Calculated properties

At the HSE06-D3(BJ)//r2SCAN+rVV10 level, the reaction Ge-O-H* + SiH3(NiPr2) → Ge-O-SiH3* + HNiPr2 (next cycle's ligand exchange; following O-H* + GeCl4 → O-GeCl3* + HCl and then O-GeCl3* + H2O → O-GeCl2(OH)* + HCl and then O-GeCl2(OH)* + H2O → O-GeCl(OH)2* + HCl and then O-GeCl(OH)2* + H2O → O-Ge(OH)3* + HCl; the grafted Ge is bonded to one O of the surface) on α-cristobalite SiO2(101) with 4.9 single silanols per nm² (1.63 nm² cell) (remark: not checked against measurements) shows a binding energy of the reactant to the surface (negative if bound) of -0.92 eV, a ΔE_rxn (separated reactants → separated products) of -0.50 eV, a ΔE_rxn (separated reactants → separated products, best site found) of -0.73 eV, an E(adsorbed products before desorption) − E(separated reactants) of -1.18 eV and a gaseous product desorption energy of 0.67 eV.